First-principles data

At the r2SCAN level, Al$_{2}$RhRu in #123 shows an E$_{form}$ of -0.99 eV/atom. At the r2SCAN level, AgIr in #187 (on the lattice of IrCu) (remark: doubtful) shows an intrinsic resistivity at 300 K of 14.2 μΩ-cm.